First-principles data

Task: estimate the DD-PBE0 on HSE06 geometries result for a C dopant on an O site adjacent to a Si dopant on a Ga site in β-gallium oxide in #12 (charge 0, spin 1/2, on the Ga site with 4 O at a mean 1.84 Å and the O site with 3 Ga at a mean 1.87 Å, about C1 symmetry, nucleus: Ga with 1 C at 1.94 Å and 5 O at 1.98 to 2.20 Å, 1.94 Å from the atom with the most spin) (remark: the isotropic part lacks core polarization).
Answer: isotropic hf interaction constant a of ⁶⁹Ga -200 MHz and Ga-69 dipolar hyperfine constant A_dip (A∥ = A_iso + 2A_dip) 4.86 MHz

Task: estimate the TASK result for an N vacancy near the interface of pseudomorphic Al0.5Ga0.5N on GaN(0001) (0.9 Å into the GaN from interface 2, the N face, (000-1), of GaN against Al0.5Ga0.5N, at a site bonded to 1 Al + 3 Ga) (remark: one site in one model; one charge is only metastable; the same calculation in HSE06 missed its lab check).
Answer: thermodynamic charge-state transition energy (+2/+1) from the valence band top of GaN -0.09 eV

Q: What does HSE06 give for a B dopant on a Mg site adjacent to a Li dopant on a Mg site in periclase (magnesium oxide) (charge -1, spin 1/2, about Cs symmetry, nucleus: O with 6 Mg at 2.04 to 2.12 Å, 4.16 Å from the atom with the most spin, mean of 2 alike)?
A: The ¹⁷O HFC principal value A_ii (lowest in magnitude) is -5.68 MHz, the ¹⁷O HFC principal value A_ii (second largest in magnitude) is -5.70 MHz, the oxygen-17 hyperfine interaction tensor eigenvalue farthest from zero is -6.68 MHz and the core-polarization contribution to the ¹⁷O isotropic hyperfine coupling constant is 0.07 MHz.

Q: What does r²SCAN give for an O atom (bonded to 2 In and 1 Ga; 2.80 Å from the defect) at interstitial H (charge -1; as H on metal; nearest metals Zn at 1.6 Å, In at 2.0 Å, In at 2.7 Å, Ga at 3.1 Å and In at 3.4 Å) in amorphous In-Ga-Zn-O (In:Ga:Zn = 3:1:1) (remark: such values missed their lab check; a learned potential made the glass; usually not the lowest form at this charge)?
A: The ¹⁷O quadrupolar coupling constant C_Q is 5.13 MHz and the EFG asymmetry parameter η is 0.24.

Task: estimate the RPBE//rev-vdW-DF2 result for the reaction CH3CHCH2* → CH2CHCH2* + H* on Al/Rh-terminated RhAl(110) precovered with 5.9 Al(CH3) per nm² (1.01 nm² cell) (remark: the surface itself rearranges; an adsorbed state may be short-lived; the layer rearranges into a higher form than its reference, and a lower one may exist).
Answer: reverse reaction barrier with respect to separately adsorbed products 1.58 eV

Task: estimate the r²SCAN+rVV10 result for GaCl3(ads) on bare monoclinic-phase HfO2(-111) (adsorbed without dissociation, 0.76/nm²).
Answer: q_ads (Bader, net) -0.09 e and vacuum level shift ΔE_vac due to adsorption 0.65 eV

Task: estimate the r²SCAN+rVV10 result for a parallel-stacked AlSe bilayer (GaSe structure) along the AbbA BccB → AbbA CaaC sliding path (stacking listed bottom to top, anions in uppercase) (remark: not checked against measurements).
Answer: monolayer 2D elastic constant C11 82.7 N/m and monolayer 2D elastic constant C12 20.6 N/m

Q: What does optB88-vdW//rev-vdW-DF2 give for CH2C(CH2)NH2 adsorbed on Al-terminated NiAl(100) (remark: the same calculation in rev-vdW-DF2 missed its lab check)?
A: The E_form (ref. CH4(g), NH3(g), H2(g)) is 1.29 eV.